Computed values

Formula	Space group	System	Functional	Remark	Energy of formation [eV per atom]	experiment
CsKAgBiI₅Br	Imm2	-	PET-OMAD-S (machine-learned potential)	-	-0.99	-
La₃Pd₂	R3̄	-	PBE	doubtful: it includes the strain energy of another functional's geometry	-0.64	-
InGaSSe	R3m	-	PBE+D3	-	-0.60	-
MoReSe₂S₂	-	freestanding sheet	PBE	-	-0.50	-
CoNiB	Fmmm	-	SevenNet-l3i5 (machine-learned potential)	-	-0.26	-
α-WO₃	P4/nmm	-	PBEsol	-	-2.22	WO3 (yellow, P21/c): formation enthalpy -200.8 kcal/mol (298 K)
RuIr	R3̄m	-	PBE	-	0.01	-
α-GeSe	Pnma	-	PET-OMat-S (machine-learned potential)	doubtful: it includes the strain energy of another functional's geometry	-0.22	formation enthalpy -50.3 kJ/mol, or -0.26066 eV/atom (298.15 K)
GeTe	Ibam	-	rev-vdW-DF2	-	0.08	GeTe (R3m): formation enthalpy -32.64 kJ/mol (298 K)
SrTiTe₃	P6₃/mmc	-	MACE-MPA-0 (machine-learned potential)	-	-0.97	-
BaFe₂S₃	Cmcm	-	r²SCAN	doubtful: it includes the strain energy of another functional's geometry	-1.00	-
Ni₅Ag₂	C2/m	-	PET-OMat-S (machine-learned potential)	-	0.19	-
ZnCdSiGeO₆	R3	-	MACE-MPA-0 (machine-learned potential)	-	-1.79	-
ordered Sc₀.₈Al₀.₂N	I4/mmm	-	PBE	doubtful: it includes the strain energy of another functional's geometry	-1.93	-
ordered WTe₁.₅S₀.₅	Cm	freestanding sheet, thickness 1 layer	r2SCAN+rVV10	-	-0.21	-
TaW	Cmmm	-	PBE	doubtful: it includes the strain energy of another functional's geometry	-0.05	-